Simulation summary

Compound & Space group & System & Method & Remark & Theoretical band gap [eV] & measured \\
\hline
Fe$_3$Al$_2$Pb & #187 & - & DFT (PBEsol) & - & 0.00 & - \\
V$_6$WO$_{12}$ & #148 & - & HSE06 hybrid DFT & doubtful & 1.82 & - \\
Rh2O3(II)-type gallium oxide & - & - & HSE06 hybrid DFT & - & 4.30 & Ga2O3 (β, C2/m): band gap 4.8 eV (298 K) \\
Au$_5$BiF$_8$ & #12 & - & HSE06 hybrid DFT & - & 1.72 & - \\
ordered GeTeS$_{0.25}$Se$_{0.75}$ & #8 & - & HSE06 hybrid DFT & - & 0.00 & - \\
Y$_2$PtPdP$_2$ & #187 & - & DFT (PBEsol) & - & 0.00 & - \\
Rb$_3$OI & #221 & - & HSE06 hybrid DFT & - & 1.73 & - \\
Zr$_3$SSe$_5$ & #156 & biaxial ε$_∥$ = -1%, (0001) plane & DSH & - & 0.98 & - \\